Simulation summary

1. O₇Si₂V₂ (Fd3̄m): HSE06 atomic volume 8.6 A^3/atom
2. AlLa₃O (Pm3̄m): r2SCAN net magnetic moment μ 0.00 μB per atom
3. Ti6SnSb (Pm-3): r2SCAN bulk modulus 114 GPa
4. vacancy-ordered double perovskite cesium titanium iodide, temperature: 600, doping: 21: r²SCAN's bands with HSE06's correction to the gap (with spin-orbit coupling) calculated band gap (+) or band overlap (−) with spin–orbit coupling 1.66 eV
5. GeSc₂Te₄ (C2/m): r2SCAN formation enthalpy -1.00 eV atom⁻¹
6. As₃SY₄ (I4/mmm): r²SCAN, for the best-conducting or the mean polarisation lowest plasmon energy for the electric field along the most conductive direction or averaged over directions 1.22 eV
7. stannite-type CuInSe₄Zn₂ (102): r²SCAN+rVV10 surface energy γ 0.57 J m⁻²
8. Ge₅Ni₃Sr₂ (010) (Ibam), spin-unpolarized: r2SCAN surface energy γ 0.83 J m⁻²
9. LaMoO₃ (Pnma), temperature: 300, mass of: La, mass: 88.9: Boltzmann equation in r²SCAN+U, with La's mass set to 88.9 (remark: without scattering by spins) directionally averaged κL at room temperature from the r2SCAN+U phonon BTE with one element's mass altered 5.63 W/mK, lattice thermal conductivity along the most conductive direction at room temperature from the Boltzmann transport equation (r2SCAN+U, atomic mass of one element changed) 5.79 W/mK, κ_lat along the lowest-conductivity axis (T = 300 K, BTE, r²SCAN+U, mass of one atomic species changed) 5.38 W/mK, ratio of highest to lowest directional lattice thermal conductivity at room temperature from the Boltzmann transport equation with r2SCAN+U and a modified atomic mass for one element 1.07, directionally averaged lattice thermal conductivity of the isotopically pure crystal at room temperature from the Boltzmann transport equation using r²SCAN+U, with an altered atomic mass for one element 5.68 W/mK, κ_lat(300 K) along the a axis from the BTE with r2SCAN+U force constants and mass substitution on one element 5.72 W/mK
10. GaAl3P4 (P-43m): r2SCAN net magnetic moment μ 0.00 μB per atom
11. O₇V₂Y₂ (P1̄): r²SCAN+U maximum local magnetic moment 1.29 Bohr magnetons, magnetization 0.15 T, energetic preference for ferromagnetism over the lowest-lying alternative ordering 1 meV per magnetic atom
12. CaCrLaO₆Ti (Pc): PBEsol, on the structure from r²SCAN+U PBEsol high-frequency dielectric constant 7.28
13. Cu₅Y₃ (Cmcm): r2SCAN formation enthalpy -0.24 eV atom⁻¹
14. MgZn2S3 (Cmc21), temperature: 300: HSE06 lattice contribution to the thermal conductivity at room temperature, maximum over all directions (Boltzmann transport, HSE06) 16.72 W/mK, κL,avg (300 K, isotopically pure, BTE, HSE06) 15.95 W/mK, τ_4ph⁻¹/τ_tot⁻¹ for heat-carrying phonons at room temperature (HSE06, Boltzmann equation) 9.5 %, Λ50 at room temperature (phonon BTE, HSE06) 284.6 nm, HSE06 lattice thermal conductivity in the a direction at room temperature from the phonon BTE 14.42 W/mK, BTE-calculated LTC along the b axis at room temperature using HSE06 15.36 W/mK
15. BiScO₃ (bismuth scandate) (R3c): r2SCAN largest eigenvalue of κ_lat (r2SCAN, phonon BTE, T = 300 K) 3.50 W/mK
16. KH (potassium hydride) (Fm3̄m): AMSET without the carriers' screening of phonons (r²SCAN's bands fitted to HSE06's, with spin-orbit coupling) Fröhlich scattering fraction for electrons in the impurity-free crystal at 900 K 96 %, AMSET peak σS² along the most favourable axis divided by σS² along the least favourable axis at equal n-type doping and 900 K 1.0, n-type PF_max at 900 K (AMSET, best axis) 7.3 μW/(cm K²), AMSET n-type conductivity at 900 K for n = 10¹⁹ cm⁻³ 10 S/cm, electron drift mobility μ computed using AMSET at a carrier density of 10¹⁹ cm⁻³ and 900 K 6 cm2/V·s